| crystal | space group | method | calculated band gap [eV] |
|---|---|---|---|
| Mg4BeSi10O25 | Cmme | LDA | 4.9 |